DFT results

crystal	symmetry	case	method	remark	result
niobium diselenide	P63/mmc, hexagonal	-	rSCAN	doubtful: it includes the strain energy of another functional's geometry	formation energy -0.96 eV/atom
Co2EuAs2	I4/mmm, tetragonal	(101) surface plane, 7.4 Å thick film	DFT (PBEsol)	-	largest spin moment on one atom 6.523 μB
BiAgS	Pnma, orthorhombic	-	DFT (PBE)	-	volume 29.2 Å³/atom
NiPtCo	P3m1, trigonal	neutral Co antisite on the Ni site, relative to the pure elements, supercell of 27 atoms	DFT (r2SCAN)	doubtful: it includes the strain energy of another functional's geometry	formation energy -0.13 eV